Calculated properties

compound & space group & system & method & result & experiment \\
\hline
Sb$_{2}$S$_{3}$ & #166 & - & PBE+D3(BJ) & a-axis lattice constant 3.876 Å; unit-cell parameter c 27.11 Å; crystal density 4.797 g cm⁻³; mean NN distance 2.703 Å; average layer-to-layer distance 9.038 Å & Sb2S3 (black, Pnma): density = 4.64 g/cm³ (298 K) \\
GaAlPAs & #156 & $\mathrm{Si_{As}}$, 1-in-9 replacement & r²SCAN & a-axis lattice constant 3.916 Å; unit-cell parameter c 6.499 Å; average bond length at the dopant site (4 nearest neighbors) 2.403 Å; change in cell volume per atom 0.027 % & - \\
Y$_{4}$ZnP$_{4}$O & #215 & $\mathrm{N_{O}}$, 1-in-4 replacement & PBEsol & a-axis lattice constant 5.844 Å; average bond length at the dopant site (4 nearest neighbors) 2.200 Å; change in cell volume per atom -0.008 % & - \\
NiAl3 & P-6m2 & Cu substituting for Ni, 11.1% Cu & PBEsol & a-axis lattice constant 2.815 Å; unit-cell parameter c 8.316 Å; average bond length at the dopant site (6 nearest neighbors) 2.500 Å; change in cell volume per atom 0.491 % & - \\